{"formula": "pair of neutral F and Lu atoms in vacuum", "case": "lowest electronic state found, relative to the separated-atom limit", "xc": "scalar-relativistic ωB97M-V", "remark": "not checked against measurements", "pair potential V(r) at r = 0.2 Å [eV]": 10046.1, "pair potential V(r) at r = 0.25 Å [eV]": 6136.3, "pair potential V(r) at r = 0.3 Å [eV]": 3974.8, "pair potential V(r) at r = 0.35 Å [eV]": 2644.9, "pair potential V(r) at r = 0.4 Å [eV]": 1812.5, "pair potential V(r) at r = 0.45 Å [eV]": 1281.1}
{"formula": "amorphous SiO2 with 4.1 OH groups/nm²", "case": "O atom (in a molecule with no bond to the surface; bonded to C and Si; accepting an H bond from O) of intact adsorbed SiMe3(OMe), coverage 0.69 × 10¹⁴ cm⁻²", "xc": "r²SCAN+rVV10", "remark": "one small patch, and a learned potential made the glass; the surface is metastable, as it has a lower form", "oxygen–carbon bond length [angstrom]": 1.43, "oxygen–silicon bond length [angstrom]": 1.69, "r(H···A) as hydrogen-bond acceptor from O–H [angstrom]": 1.72, "perpendicular height above the outermost heavy atom of the adsorbate-free substrate [angstrom]": -0.4}
{"formula": "alpha-gallium(III) oxide", "sg": "R-3c, #167", "case": "substitutional copper on the gallium site (Cu_Ga)", "xc": "HSE06", "remark": "a charge may not be stable; this method missed its lab check", "lowest thermodynamically stable charge state [e]": -2}
{"formula": "low-density amorphous InGaZnO4 (5.24 g/cm³)", "case": "O atom (bonded to 1 In, 1 Ga and 1 Zn; 3.46 Å from the defect) at interstitial H (charge -1; as H on metal; nearest metals In at 1.8 Å, In at 1.9 Å, Zn at 2.6 Å, Ga at 2.8 Å and In at 3.4 Å)", "xc": "r2SCAN", "remark": "not checked against measurements; a learned potential made the glass; usually not the lowest form at this charge; includes a lasting rearrangement of the glass; without the cell's charged background, about 0.2 eV higher per unit of positive charge; with the core hole its sign may differ", "initial-state ΔBE(O 1s) vs. the O mean in the defect-free film [eV]": -0.36, "initial-state oxygen 1s core-electron binding energy minus that of the same atom without the defect [eV]": -0.01}
{"formula": "splitting of surface-bound BH into adsorbed boron and hydrogen atoms on Mo(321)", "xc": "rev-vdW-DF2", "remark": "not checked against measurements", "energy change of the surface reaction, each species adsorbed on its own [eV]": -0.02}
{"formula": "α-gallium(III) nitride", "case": "substitutional titanium on the gallium site (Ti_Ga), spin magnetic moments of 0 and 1 μB in charge states +1 and 0, respectively", "xc": "HISS", "remark": "this method missed its lab check", "trap level E_t − E_v (0/+) [eV]": 2.96, "trap depth E_c − E_t (0/+) [eV]": 1.10}
{"formula": "Langmuir–Hinshelwood reaction between C6H6* and O* giving cyclo[CCHCHCHCHCH]* and OH* on Rh(211)", "xc": "rev-vdW-DF2", "stretched C-H bond length in the TS geometry (bond breaking) [angstrom]": 1.43, "d_TS(H-O), forming bond [angstrom]": 1.31, "ν‡ (magnitude of the imaginary frequency, fixed slab) [cm^-1]": 1691, "total net Bader charge of the adsorbed species in the TS geometry [e]": -0.85, "ZPE correction to the forward barrier [eV]": -0.21}
{"formula": "Mg-substituted polar orthorhombic ZrO2 with Mg on 6.25% of cation sites and 3.12% of the O sites vacant to compensate it", "case": "(001) film with ε_xx = ε_yy = 0% in the film plane, one quasirandom Zr30Mg2O62 supercell, monodomain, index 1 for the long axis, index 3 for the polarization direction relative to fluorite", "xc": "PBEsol", "remark": "not checked against measurements", "substrate-clamped piezoelectric constant d33,f in the out-of-plane direction [pm/V]": -0.52}
{"formula": "amorphous In-Ga-Zn oxide (In:Ga:Zn = 5:1:6)", "case": "O atom (bonded to 3 In and 1 Zn; 2.93 Å from the defect) at interstitial H (charge -1; as H on metal; nearest metals Zn at 1.7 Å, Zn at 1.8 Å, In at 2.6 Å, In at 2.9 Å and Ga at 3.0 Å)", "xc": "HSE06 on r²SCAN geometries", "remark": "such values missed their lab check; a learned potential made the glass; usually not the lowest form at this charge", "C_Q (e²qQ/h) of ¹⁷O [MHz]": 4.47}
{"formula": "Pt2Mo-type VNi2", "xc": "RPBE", "remark": "not checked against measurements", "ρ₀λ product along a (constant mean free path approximation) [×10⁻¹⁶ Ω m²]": 4.49, "product of bulk resistivity and electron mean free path for current along b, with constant mean free path [×10⁻¹⁶ Ω m²]": 6.60, "product of bulk resistivity and electron mean free path for current along c, with constant mean free path [×10⁻¹⁶ Ω m²]": 18.7, "direction-averaged ρ₀λ product (constant mean free path approximation) [×10⁻¹⁶ Ω m²]": 7.01}
{"formula": "diamond cubic Si", "sg": "Fd-3m", "case": "O on Si's site, charge -1, 1 unpaired electron, O relaxed off the site, like an interstitial beside a vacancy, no free-carrier scattering, 1e20 defects/cm³", "xc": "PBEsol (partly with r²SCAN force constants) + T-matrix and Boltzmann transport", "remark": "the same calculation in r2SCAN missed its lab check on dopants that give free carriers; leaves out scattering by the defect's spin or reorientation; from a small supercell, whose images affect the defect strongly; rough, as an atom is too loosely held to be harmonic; sensitive to a small gap between the defect's levels", "relative decrease in lattice thermal conductivity κ_L at 300 K [%]": 65, "additional thermal resistivity at 300 K [m K/kW]": 14}
{"formula": "second transition state in the aqueous cleavage of the Si-Si bond of Si(OSiH3)3-SiH3 (a cluster model of silicon under its native oxide) by HF2⁻", "case": "3 further explicit waters, etchant at 1 mol/L, associative path; at this point: Si-Si breaks", "xc": "ωB97M-V/SMD//B3LYP-D4", "Wiberg bond order between the central Si and the leaving Si": 0.28, "IAO-derived charge of the silicon center [e]": 1.87, "IAO charge on the leaving Si [e]": -0.16}